Computed values

an interstitial C atom beneath the NiAl(100) surface with Al termination (C in its lowest-energy position at 2.15–4.3 Å depth, 1.5 atoms nm⁻²) was studied in r2SCAN+rVV10 on rescaled rev-vdW-DF2 geometries (remark: the same calculation in rev-vdW-DF2 missed its lab check on pure metals), where its energy relative to C on the surface equals 3.16 eV.